Calculated properties

compound  symmetry  system  theory  DOS near EF (about ±0.4 eV) [states/eV per atom]
YZr3N4  Pm-3m  neutral Y vacancy, 32-atom cell  DFT-HSE06  0.203